Formula, Symmetry, Theory, Result
Sc5RhZn4, No. 123, r2SCAN meta-GGA, mean Bader basin volume (Sc) 11.8 Å³; mean Bader basin volume (Rh) 25.4 Å³; mean Bader basin volume (Zn) 24.1 Å³
YPtGa5, No. 123, r2SCAN meta-GGA, mean Bader basin volume (Y) 14.9 Å³; mean Bader basin volume (Pt) 23.1 Å³; mean Bader basin volume (Ga) 18.2 Å³
PdPtCuGe, No. 216, r2SCAN meta-GGA, mean Bader basin volume (Pd) 15.1 Å³; mean Bader basin volume (Pt) 18.0 Å³; mean Bader basin volume (Cu) 10.4 Å³; mean Bader basin volume (Ge) 12.5 Å³
La2FeCoSi2, No. 115, r2SCAN meta-GGA, mean Bader basin volume (La) 25.9 Å³; mean Bader basin volume (Fe) 13.5 Å³; mean Bader basin volume (Co) 13.7 Å³; mean Bader basin volume (Si) 21.1 Å³
PdAu3Zn8, P1, r2SCAN meta-GGA, mean Bader basin volume (Pd) 16.8 Å³; mean Bader basin volume (Au) 21.2 Å³; mean Bader basin volume (Zn) 14.0 Å³
La2Ir4AuGe3, No. 115, r2SCAN meta-GGA, mean Bader basin volume (La) 20.2 Å³; mean Bader basin volume (Ir) 21.8 Å³; mean Bader basin volume (Au) 19.7 Å³; mean Bader basin volume (Ge) 14.8 Å³
LiIn3Cl6, Fm-3m, r2SCAN+rVV10, mean Bader basin volume (Li) 3.5 Å³; mean Bader basin volume (In) 24.6 Å³; mean Bader basin volume (Cl) 28.6 Å³
YRuGe2, No. 11, r2SCAN meta-GGA, mean Bader basin volume (Y) 16.5 Å³; mean Bader basin volume (Ru) 19.9 Å³; mean Bader basin volume (Ge) 20.3 Å³
BaPbSnCl6, No. 102, r2SCAN+rVV10, mean Bader basin volume (Ba) 28.0 Å³; mean Bader basin volume (Pb) 24.7 Å³; mean Bader basin volume (Sn) 22.6 Å³; mean Bader basin volume (Cl) 36.6 Å³
Y4RhIn3, No. 123, r2SCAN meta-GGA, mean Bader basin volume (Y) 17.5 Å³; mean Bader basin volume (Rh) 27.8 Å³; mean Bader basin volume (In) 33.7 Å³
WMoNiRu, Pmmm, r2SCAN meta-GGA, mean Bader basin volume (W) 14.4 Å³; mean Bader basin volume (Mo) 13.4 Å³; mean Bader basin volume (Ni) 11.8 Å³; mean Bader basin volume (Ru) 15.6 Å³
C6H4Br2O, No. 14, r2SCAN+rVV10, mean Bader basin volume (C) 10.3 Å³; mean Bader basin volume (H) 5.2 Å³; mean Bader basin volume (O) 15.0 Å³; mean Bader basin volume (Br) 34.8 Å³
Y3Mg3CuGaAl, No. 174, r2SCAN meta-GGA, mean Bader basin volume (Y) 18.4 Å³; mean Bader basin volume (Mg) 8.7 Å³; mean Bader basin volume (Cu) 41.3 Å³; mean Bader basin volume (Ga) 38.5 Å³; mean Bader basin volume (Al) 41.0 Å³
Sc2HfNb3N6, No. 12, r2SCAN meta-GGA, mean Bader basin volume (Sc) 8.4 Å³; mean Bader basin volume (Hf) 10.3 Å³; mean Bader basin volume (Nb) 11.5 Å³; mean Bader basin volume (N) 11.7 Å³
Y4Pt9Al24, No. 2, r2SCAN meta-GGA, mean Bader basin volume (Y) 15.6 Å³; mean Bader basin volume (Pt) 38.2 Å³; mean Bader basin volume (Al) 9.1 Å³
In2Zr3OF12, R-3m, r2SCAN meta-GGA, mean Bader basin volume (In) 28.5 Å³; mean Bader basin volume (Zr) 9.4 Å³; mean Bader basin volume (O) 12.8 Å³; mean Bader basin volume (F) 13.3 Å³